{"formula": "PbBrI", "sg": "R-3m", "case": "under 1 GPa", "xc": "r2SCAN+D3(BJ)", "mean atomic volume [Å3/atom]": 37}
{"formula": "Li3Ga", "sg": "Fm-3m", "xc": "DFT-PBEsol", "frequency of the lowest Γ-point optical mode (negative values denote imaginary frequencies) [1/cm]": 207.1}